DFT results

Within r2SCAN+U, AcBiCr₂O₆ in R3 is found to have an electron DOS mass mde of 0.33 m_0, a conduction band effective density of states Nc at 300 K of 4.7e+18 cm⁻³, a spacing of the two lowest conduction bands in the spin channel of the CBM of 0.97 eV, a separation between the spin-up and spin-down conduction band minima of 0.20 eV, a hole effective mass mh* of 3.9 m_0 and a hole density-of-states effective mass of 10 m_0.

CaLa₂MgN in P4/mmm was studied in r2SCAN+rVV10, where its mean Bader effective charge QB of Ca equals 1.25 e, its mean Bader effective charge QB of La equals 0.97 e, its mean Bader effective charge QB of Mg equals -1.30 e and its mean Bader effective charge QB of N equals -1.90 e.

Within r²SCAN, Ag₄BaMg₈ in I4/mmm is found to have a spectral reflectance R(λ) at 450 nm of 66 %, a spectral reflectance R(λ) at 550 nm of 70 %, a spectral reflectance R(λ) at 633 nm of 76 % and a spectral reflectance R(λ) at 650 nm of 77 %.

Mg₂O₆VW in P1 was studied in r2SCAN+U, where its V spin moment magnitude (with SOC) equals 1.54 μ_B, its W spin moment magnitude (with SOC) equals 0.42 μ_B and its net μ_spin (SOC) equals 2.97 μB per formula unit.

Hf₄Ni₄Si₇ in I4/mmm was studied in r²SCAN, where its volume-specific absorption cross-section σ_abs/V of a small sphere in H₂O (400–700 nm) equals 13 μm²/μm³ and its volume-specific absorption cross-section σ_abs/V of a small sphere in H₂O (700–1350 nm) equals 5.4 μm²/μm³.

Within r²SCAN, HfCd in P4/nmm is found to have a real dielectric function ε1(633 nm) of -2.9 and an imaginary part of the dielectric function at 633 nm of 27.

Within r²SCAN, Mg5Ag4Sn in P4/mmm is found to have a ρλ product along the least favorable axis of 15.7 ×10⁻¹⁶ Ω m².

AsBa₄Cl₅ in Immm was studied in r2SCAN+rVV10, where its Ba–Cl nearest-neighbor distance equals 3.08 Å and its Ba–As nearest-neighbor distance equals 3.22 Å.